With ωB97M-V/SMD//B3LYP-D4 with no outer waters, we obtain for [Cu(OH)(H2O)5]⁺ in aqueous solution (octahedral structure, 2S + 1 = 2) a Wiberg bond index (WBI) between Cu and the hydroxo ligand of 0.37, a smallest WBI between Cu and a coordinated water molecule of 0.08 and a largest Cu–O(water) Wiberg bond index of 0.15.